Calculated properties

DFT-r2SCAN run on In₁₂AgCa₃ (space group P4/mmm, no. 123) finished: real part of the dielectric constant at a wavelength of 633 nm = -29, imaginary part of the dielectric function at 633 nm = 18
DFT-r2SCAN run on Ir₂Sr₂O₇ (space group Fd3̄m, no. 227) finished: real part of the dielectric constant at a wavelength of 633 nm = 0.24, imaginary part of the dielectric function at 633 nm = 0.79
DFT-r2SCAN run on Hf3Ru2Au (space group P4/mmm) finished: real part of the dielectric constant at a wavelength of 633 nm = -0.15, imaginary part of the dielectric function at 633 nm = 17
r²SCAN+rVV10 run on Sn₂Ca₆NSe (space group Fm3̄m, no. 225) finished: real part of the dielectric constant at a wavelength of 633 nm = 13, imaginary part of the dielectric function at 633 nm = 3.8
DFT-r2SCAN run on Ag₂PdCa₃ (space group P4/mmm, no. 123) finished: real part of the dielectric constant at a wavelength of 633 nm = -11, imaginary part of the dielectric function at 633 nm = 7.7
DFT-r2SCAN run on AlCu (space group I4₁/amd, no. 141) finished: real part of the dielectric constant at a wavelength of 633 nm = -22, imaginary part of the dielectric function at 633 nm = 16
DFT-r2SCAN run on Pt₄La₂Si₃Sb (space group P4̄m2, no. 115) finished: real part of the dielectric constant at a wavelength of 633 nm = -0.37, imaginary part of the dielectric function at 633 nm = 16
DFT-r2SCAN run on Ga₂Cu₄Li₃ (space group P3̄m1, no. 164) finished: real part of the dielectric constant at a wavelength of 633 nm = -17, imaginary part of the dielectric function at 633 nm = 4.1